Simulation summary

compound	space group	case	functional	remark	result
diamond (Fd-3m) with Ga on 1.56% of the C sites (2.8×10²¹ cm⁻³)	-	periodic array of neutral dopants, at the undoped r2SCAN lattice, no spin-orbit coupling	LAK on r2SCAN geometries	not checked against measurements	calculated energy gap of the pure host crystal 4.748 eV
regular network Si-O bond near the interface of a-SiO₂ with an a-La₂O₃ overlayer	-	2.7 Å into the amorphous SiO2 from interface 1, total charge 0, reaction: among the atoms of Si-O + HF, a step that breaks La-F, La-O, La-O, La-O, La-F, O-Si and O-H and forms La-O, La-O, La-O, La-O, La-H, O-H and Si-F	HSE06	one path at one site in one model; may include a change elsewhere in the stack; not checked against measurements	energy of reaction (final minus initial state) 0.47 eV
Zn adatom on Au(100)	-	-	RPBE	the same calculation in r2SCAN+rVV10 missed its lab check on barriers	minimum activation energy for surface diffusion by hopping 0.475 eV; exchange diffusion barrier with a surface atom 0.120 eV
W	Pm3̄n, No. 223	vacancy-mediated Pt diffusion, on W's site, paired with a vacancy of W	optB86b-vdW on r2SCAN geometries	the same calculation in r2SCAN missed its lab check on differences between solutes	Q with thermal equilibrium vacancies 6.62 eV; Q at fixed vacancy concentration 3.01 eV
gas-phase reaction Al(N(CH3)2)2(CH3) → AlH(N(CH3)2)(CH3) + CH3NCH2	-	-	PBE0-D3(BJ)	the same calculation in ωB97M-V missed its lab check on main-group barriers; the saddle lies below the separated products	activation entropy at 298 K and 1 bar (one step) 3 J/(mol K)
Nb₄N₃	I4/mmm, No. 139	Cr interstitial	RPBE on r2SCAN geometries	not checked against measurements	dissolution energy of Cr, referenced to bulk Cr 4.89 eV
amorphous InGaZnO_x (In/Ga/Zn molar ratio 3/1/1)	-	O atom (bonded to 2 In and 1 Ga; 2.84 Å from the defect) at an O vacancy (charge 0; the missing O was bonded to 2 In and 1 Ga; nearest metals In at 1.4 Å, Ga at 1.8 Å, In at 2.9 Å, In at 3.3 Å and Zn at 3.5 Å)	r²SCAN	such values missed their lab check; a learned potential made the glass; includes a lasting rearrangement of the glass	C_Q(¹⁷O) 5.98 MHz; quadrupolar asymmetry parameter ηQ 0.20
gaseous TaMe4	-	name: tetramethyltantalum	G0W0@ωB97X-D3(BJ)//ωB97X-D3(BJ)	not checked against measurements; a structure keeps a stray imaginary mode	electron binding energy of occupied level 1, numbered downward from the highest with degenerate levels taken together 6.0 eV; electron binding energy of occupied level 2, numbered downward from the highest with degenerate levels taken together 9.7 eV; electron binding energy of occupied level 3, numbered downward from the highest with degenerate levels taken together 10.3 eV; electron binding energy of occupied level 4, numbered downward from the highest with degenerate levels taken together 11.2 eV; electron binding energy of occupied level 5, numbered downward from the highest with degenerate levels taken together 13.4 eV; electron binding energy of occupied level 6, numbered downward from the highest with degenerate levels taken together 13.9 eV
gas-phase ligand exchange between Si(CH₃)₄ and GeH₄ to form SiH(CH₃)₃ and GeH₃CH₃	-	-	transition-state theory with Eckart tunneling on CCSD(T)//ωB97X-D3(BJ)	not checked against measurements; its basis overbinds saddles with such heavy atoms, so the barrier is probably too low	log₁₀[k∞(100 °C)/(cm³ molec⁻¹ s⁻¹)] -61.1; log₁₀[k∞(200 °C)/(cm³ molec⁻¹ s⁻¹)] -50.9; log₁₀[k∞(300 °C)/(cm³ molec⁻¹ s⁻¹)] -44.2; log₁₀[k∞(400 °C)/(cm³ molec⁻¹ s⁻¹)] -39.5
SiH₃Cl* → SiH₂Cl* + H* on Br-precovered, Si-terminated Mo₃Si(110) (7.4 Br/nm²)	-	1.35 nm² cell	r2SCAN+rVV10//rev-vdW-DF2	the same calculation in rev-vdW-DF2 missed its lab check on clean surfaces' barriers; the layer rearranges into a higher form than its reference, and a lower one may exist; it binds differently on the clean surface	TS energy shift, covered minus clean surface, gas-referenced 2.09 eV
zinc-blende SiGe	-	Zn replacing Si, an ordered alloy, charge -1, spin 1/2, about Cs symmetry, nucleus: Ge with 4 Si at 2.40 to 2.41 Å, 3.89 Å from the atom with the most spin, mean of 2 alike	r2SCAN on HSE06 geometries	probably depends on the cell's size	∫(ρ↑ − ρ↓) dV over the atom's Voronoi cell 0.028 electrons
reaction AlH3(N(CH3)3)* → AlH2(N(CH3)3)* + H* on Mo(110) precovered with 2.3 (Cp) per nm²	-	1.75 nm² cell	harmonic transition-state theory on RPBE//rev-vdW-DF2	may be too fast, as any rise to the separated fragments isn't counted	log10 γ (reaction probability per gas-phase collision with the surface, no blocking by the layer, 300 °C) 0.0
the aqueous equilibrium [MoO2(C3H3O4)2(H2O)] ⇌ [MoO2(C3H2O4)(C3H3O4)(H2O)]⁻ + H⁺	-	ligand, in any protonation state: malonate	ωB97M-V/SMD//B3LYP-D4 with no outer waters and a literature proton hydration energy	this method missed its lab check; the method's mean absolute error on like measurements is 4.1 log units	acid dissociation constant (pKa) at 25 °C -4.3; standard Gibbs free energy change for the reaction at 25 °C -24.8 kJ mol⁻¹
N diffusion along the (112̄2)[11̄00] symmetric tilt grain boundary in hcp Ru	-	-	r²SCAN	this method missed its lab check	segregation energy referenced to the solute's lowest-energy site in bulk Ru (negative values favor segregation) -0.66 eV
transfer of one chlorine atom from Al(CH₃)₂Cl* to the surface, leaving Al(CH₃)₂*, on Al/Rh-terminated RhAl(110) with Rh preadsorbed at an areal density of 15.8 nm⁻²	-	1.01 nm² cell	RPBE//rev-vdW-DF2	-	ETS − E(gas-phase reactant) -0.91 eV; TS energy shift, covered minus clean surface, gas-referenced -0.49 eV
hydroxylated m-HfO₂(1̄11) slab carrying 2.3 terminal OH and 2.3 bridging OH groups per square nanometre	-	reaction O-TaCl4* + H2O → O-TaCl3(OH)* + HCl (co-reactant's ligand exchange; following O-H* + TaCl5 → O-TaCl4* + HCl; the grafted Ta is bonded to two O of the surface), 1.31 nm² cell	rev-vdW-DF2//r2SCAN+rVV10	not checked against measurements; includes a rearrangement of the surface; the reference surface relaxed to a lower form; the surface rearranged as it relaxed	initial-state adsorption energy ΔE_ads (negative if energetically favourable) -1.33 eV
gaseous SnO(OH)	-	name: hydroxooxotin	binary-encounter-Bethe (BEB) theory on G0W0 levels//ωB97X-D3(BJ)	not checked against measurements	ionization rate constant Kiz for Maxwellian electrons at Te = 2 eV 1.7e-16 m³/s; ionization rate constant Kiz for Maxwellian electrons at Te = 3 eV 1.5e-15 m³/s; ionization rate constant Kiz for Maxwellian electrons at Te = 5 eV 1e-14 m³/s; ionization rate constant Kiz for Maxwellian electrons at Te = 10 eV 5.2e-14 m³/s
wurtzite GaN	P63mc	As on N's site next to Ca on Ga's site, in its lowest form at each charge	r²SCAN	not checked against measurements	lowest principal elastic dipole moment at charge +2 and EF = Ev (positive sign: defect expands the lattice) 21.4 eV; P2 (principal elastic dipole components ordered P1 ≤ P2 ≤ P3, positive = expansive), q = +2, EF = E_VBM 29.9 eV; elastic dipole tensor, max. principal value (q = +2, EF at VBM, > 0 for expansion) 41.8 eV
reaction NiCp2(g) + SiH2I2(g) → NiSi(s) + 2 CpH(g) + I2(g)	-	-	optB88-vdW//rev-vdW-DF2	this method missed its lab check, putting depositions too far uphill	ΔE_elec of reaction -0.63 eV; reaction free energy at 200 °C with each gas at 1 bar -1.11 eV; reaction free energy at 300 °C with each gas at 1 bar -1.22 eV; reaction free energy at 400 °C with each gas at 1 bar -1.33 eV
breaking of the Ti-O bond in a cluster model of TiO₂, Ti(OH)₃-OTi(OH)₃, by HF with H₃O⁺ participation in the aqueous phase	-	3 further explicit waters, etchant at 1 mol/L, its parts already together, a path on which the metal first binds the new group	ωB97M-V/C-PCM//B3LYP-D4	this method missed its lab check; rough, as its top isn't a saddle; the metal has fewer neighbors than in many solids, so may react far more easily than its film; the metal may hold too few waters; ωB97M-V's barriers on metals are below measured ones; forms with a further bridge, which can be much lower, were left out	ΔG‡ at 25 °C (maximum rise in G from the reactants or any prior minimum) 81.4 kJ mol⁻¹; log10 of the reaction rate per bond in 1/s from the Eyring equation at 25 °C with the preassociated etchant complex at 1 M -1.5
Ge–Sn bond oxidation in GeF₃-SnH₃ (GeSn cluster model) by aqueous H₂O₂	-	3 further explicit waters, etchant at 1 mol/L, multistep oxidation	LC-ωPBE-D3(BJ)/SMD//B3LYP-D4	this method missed its lab check; no saddle was found, so a constrained structure stands in for it	relative Gibbs energy of TS1 (Ge-O formation, 25 °C, separated reactants taken as zero) 37.9 kJ mol⁻¹
bilayer of SnSSe (Se-Sn-S from the bottom) on SnSSe (S-Sn-Se from the bottom) in AbC CbA stacking	-	sites lettered from the bottom, anions in capitals	LDA	not checked against measurements	total energy relative to the AbC AcB stacking 96.31 meV per unit cell; van der Waals gap (distance between facing atomic planes) 3.750 Å
gaseous TeMe(NHtBu)	-	name: (tert-butylamido)(methyl)tellurium	G0W0@ωB97X-D3(BJ)//ωB97X-D3(BJ)	not checked against measurements	electron binding energy of occupied level 2, numbered downward from the highest with degenerate levels taken together 8.7 eV; electron binding energy of occupied level 3, numbered downward from the highest with degenerate levels taken together 11.1 eV; electron binding energy of occupied level 4, numbered downward from the highest with degenerate levels taken together 11.3 eV; electron binding energy of occupied level 5, numbered downward from the highest with degenerate levels taken together 12.1 eV; electron binding energy of occupied level 6, numbered downward from the highest with degenerate levels taken together 12.4 eV; electron binding energy of occupied level 7, numbered downward from the highest with degenerate levels taken together 13.1 eV
amorphous In-Zn oxide (In:Zn = 5:1)	-	In atom (bonded to 5 O; 2.86 Å from the defect) at an O vacancy (charge +2; the missing O was bonded to 2 In and 1 Zn; nearest metals Zn at 2.3 Å, In at 2.5 Å, In at 2.9 Å, Zn at 3.2 Å and In at 3.2 Å)	HSE06 on r2SCAN geometries	such values missed their lab check, which had only other elements; a learned potential made the glass	C_Q (e²qQ/h) of ¹¹⁵In 363 MHz